According to RPA@r2SCAN, NaZnCdGaO₄ (I4̄) (remark: doubtful: the k-mesh, or the interpolation on it, may be too coarse) has a formation energy referenced to the I4̄2m phases of NaCd₂GaO₄ and NaZn₂GaO₄ of -25.26 meV/atom.